DFT results

| formula | system | method | remark | reacting H-N distance at the transition state (shorter of two) [Å] | reacting H-N distance at the transition state (longer of two) [Å] | reacting Hf-N distance at the transition state (shorter of two) [Å] | reacting Hf-N distance at the transition state (longer of two) [Å] |
|---|---|---|---|---|---|---|---|
| amorphous HfO2 with 6.7 OH per nm² | reaction [C3H3N2]H* + Hf(NMe2)4 → [C3H3N2]Hf(NMe2)3* + HNMe2 (Hf(NMe2)4 = tetrakis(dimethylamido)hafnium) at a full inhibitor layer of imidazole (bound by imidazole + OH* → C3H3N2* + H2O; 3.3 per nm²), less one molecule per cell,, 1.19 nm² cell | r²SCAN+rVV10 | an unconfirmed saddle; one patch of a glass that a learned potential made; other bonds change too | 1.16 | 1.48 | 2.22 | 3.67 |